Q: What does DFT (r2SCAN) give for Sb on Ni's site in amorphous Ni60Nb40 (mean over sites) (remark: a learned potential made the glass)?
A: The net Bader charge of Sb is -0.53 e, the V_Bader(Sb) is 20.1 Å^3, the local magnetic moment of Sb is 0 μ_B and the shortest Sb–X distance (X = any atom) is 2.47 angstrom.

Q: What does DFT (r2SCAN) give for migration of the antimony interstitial in ZrC (zirconium carbide) [Fm-3m]?
A: The QTAIM (Bader) net atomic charge of Sb at the saddle point is 0.60 e, the transition-state antimony magnetic moment is 0 μ_B, the relaxation volume at the saddle point is 31.5 Å^3, the nearest antimony-carbon distance at the transition state is 2.01 angstrom and the nearest antimony-zirconium distance at the transition state is 2.39 angstrom.

Task: estimate the DFT (r2SCAN) result for the point defect Sb_Ta in Ta4N5 [I4/m].
Answer: Sb Bader charge 2.37 e, magnetic moment on the Sb atom 0 μ_B, relaxation volume 5.7 Å^3 and shortest Sb-N interatomic distance 2.10 angstrom